Calculated properties

compound	space group	case	method	remark	²⁵Mg Fermi contact term a_iso [MHz]	axial component b of the ²⁵Mg hyperfine tensor (A_∥ = A_iso + 2b) [MHz]
ordered Hf₀.₅Zr₀.₅O₂	Pc	substitutional magnesium impurity at the hafnium site complexed with an oxygen vacancy, polar orthorhombic phase, Hf and Zr in alternate (001) planes, charge -1, spin 1/2, on the O site with 2 Hf and 1 Zr at a mean 2.11 Å, about C1 symmetry, nucleus: Mg with 5 O at 2.09 to 2.19 Å, part of the defect, 3.97 Å from the atom with the most spin	PBEsol on HSE06 geometries	the isotropic part lacks core polarization	-12.8	-0.76
monoclinic ZrO₂	-	substitutional magnesium impurity at the zirconium site complexed with a substitutional titanium impurity at the zirconium site, charge -1, spin 1/2, about C1 symmetry, nucleus: Mg with 6 O at 2.10 to 2.27 Å, part of the defect, 2.17 Å from the atom with the most spin	r2SCAN on HSE06 geometries	this charge is never the stable one; the isotropic part lacks core polarization	2.23	-0.21
monoclinic HfO₂	P2₁/c	substitutional carbon impurity at the oxygen site complexed with a substitutional magnesium impurity at the hafnium site, charge +1, spin 1/2, on the O site with 3 Hf at a mean 2.08 Å, about C1 symmetry, nucleus: Mg with 6 O at 1.97 to 2.46 Å and 1 C at 2.16 Å, part of the defect, 2.16 Å from the atom with the most spin	DD-PBE0 on HSE06 geometries	the isotropic part lacks core polarization	-14.5	-1.86
AlN	-	substitutional calcium impurity at the aluminum site complexed with a substitutional magnesium impurity at the aluminum site, charge -1, spin 1/2, about Cs symmetry, nucleus: Mg with 4 N at 2.00 to 2.08 Å, part of the defect, 2.08 Å from the atom with the most spin	hybrid DFT (HSE06)	the isotropic part lacks core polarization	3.19	-0.37
h-BN	-	substitutional magnesium impurity at the boron site complexed with a substitutional oxygen impurity at the nitrogen site, at the measured lattice, charge -1, spin 1/2, about Cs symmetry, nucleus: Mg with 3 N at 1.92 to 2.29 Å and 1 O at 2.01 Å, part of the defect, 2.39 Å from the atom with the most spin	r2SCAN on HSE06 geometries	the isotropic part lacks core polarization	-46.6	-4.02
bixbyite In₂O₃	-	substitutional magnesium impurity at the indium site complexed with a substitutional magnesium impurity at the indium site, charge -1, spin 1/2, on the In site with 6 O at a mean 2.18 Å and the In site with 6 O at a mean 2.19 Å, about C1 symmetry, nucleus: Mg with 6 O at 2.12 to 2.26 Å, part of the defect, 2.26 Å from the atom with the most spin	hybrid DFT (HSE06)	this charge is never the stable one; the isotropic part lacks core polarization	1.74	-0.21
InP	-	substitutional magnesium impurity at the indium site complexed with a phosphorus vacancy, charge +1, spin 1/2, about C3v symmetry, nucleus: Mg with 3 P at 2.46 Å, part of the defect, 4.65 Å from the atom with the most spin	r2SCAN on HSE06 geometries	this charge is never the stable one; the isotropic part lacks core polarization	0.30	-0.26
MgO	-	substitutional rhenium impurity at the magnesium site, charge +2, spin 3/2, about Oh symmetry, nucleus: Mg with 6 O at 2.05 to 2.15 Å, 3.04 Å from the atom with the most spin, mean of 12 alike	hybrid DFT (HSE06)	the isotropic part lacks core polarization	-0.52	-0.16
α-Al₂O₃	-	substitutional magnesium impurity at the aluminum site complexed with a substitutional silicon impurity at the aluminum site, charge +1, spin 1/2, about C1 symmetry, nucleus: Mg with 6 O at 1.93 to 2.33 Å, part of the defect, 2.33 Å from the atom with the most spin	r2SCAN on HSE06 geometries	the isotropic part lacks core polarization	1.94	-0.32
diamond (C)	-	substitutional beryllium complexed with substitutional magnesium, charge -1, spin 1/2, about Cs symmetry, nucleus: Mg with 1 Be at 1.91 Å and 8 C at 1.94 to 2.57 Å, part of the defect, 2.01 Å from the atom with the most spin	hybrid DFT (HSE06)	the isotropic part lacks core polarization	11.6	-3.74
β-Si₃N₄	-	substitutional germanium impurity at the silicon site complexed with a substitutional magnesium impurity at the silicon site, charge -1, spin 1/2, about Cs symmetry, nucleus: Mg with 4 N at 1.92 to 2.00 Å, part of the defect, 2.0 Å from the atom with the most spin	PBEsol on HSE06 geometries	the isotropic part lacks core polarization	2.33	-0.15